{"formula": "Hf₂TiCo₃Ge₂Si", "sg": "Pm, monoclinic", "xc": "RPBE", "remark": "doubtful: it includes the strain energy of another functional's geometry", "ΔH_mix relative to Ti₃Co₃Ge₂Si (P3) and Hf₃Co₃Ge₂Si (P3) [meV/atom]": -1.414}